Simulation summary

Crystal  Symmetry  Case  Method  Remark  Result
titanium molybdenum nitride (TiMoN2)  P-3m1  -  GGA-PBEsol  -  average Fermi velocity 3.824 10⁵ m/s
AuCu3-type YSn3  -  -  GGA-PBEsol  -  average Fermi velocity 7.230 10⁵ m/s; modulus of rigidity (Hill average) 21.62 GPa; VRH-averaged elastic modulus E 58.46 GPa; C11 81.19 GPa; C12 58.35 GPa; C44 33.09 GPa
TiCo2Be  Fm-3m  -  GGA-PBEsol  -  average Fermi velocity 3.373 10⁵ m/s
full-Heusler Co2FeGe  -  -  GGA-PBE  -  average Fermi velocity 2.952 10⁵ m/s; largest atomic spin magnetic moment 2.869 μ_B
EuGe2-type barium silicide  -  sheared by +4.5% between the [11-20] and [0001] axes  WC  doubtful  average Fermi velocity 5.712 10⁵ m/s
intermetallic SrIn2  P6/mmm  -  r²SCAN  doubtful  average Fermi velocity 7.105 10⁵ m/s
intermetallic AuNi  P4/mmm  -  MS2  doubtful  average Fermi velocity 3.906 10⁵ m/s
CuSnO2  P4mm  -1% biaxial strain in the (001) plane  optB88-vdW  -  average Fermi velocity 4.931 10⁵ m/s
NiAg  R-3m  -  DFT-LDA  -  average Fermi velocity 3.196 10⁵ m/s; largest atomic spin magnetic moment 0.144 μ_B
YCd  Pm-3m  -  r²SCAN  -  average Fermi velocity 4.314 10⁵ m/s
gamma-titanium monohydride  P42/mmc  biaxially strained by -1.2% in the (001) plane  GGA-PBEsol  -  average Fermi velocity 2.497 10⁵ m/s; total energy per atom referenced to zero strain 1.863 meV/atom; mean in-plane stress (negative in compression) -2.479 GPa
intermetallic NaIn3  Pm-3m  constrained to the NaPb3 lattice  WC+SOC  doubtful  average Fermi velocity 9.756 10⁵ m/s
intermetallic GaAl2  I4/mmm  -  PBE+D3(BJ)  -  average Fermi velocity 13.16 10⁵ m/s
cobalt monoselenide  P63/mmc  uniaxial [0001] strain of +1%  DFT-LDA  doubtful  average Fermi velocity 3.210 10⁵ m/s
intermetallic LuIn3  Pm-3m  -  PBE+D4  -  average Fermi velocity 7.978 10⁵ m/s
AuCu3-type YIn3  Pm-3m  -  GGA-PBEsol  doubtful  average Fermi velocity 6.423 10⁵ m/s